Compound	Space group	Case	Method	Mean distance from N to 3 Mo neighbours (for the defect's N) [Å]
2H-MoS2	P63/mmc	N on S's site, 2H polytype, at the measured lattice, charge 0, C3v symmetry	DFT (PBEsol)	2.003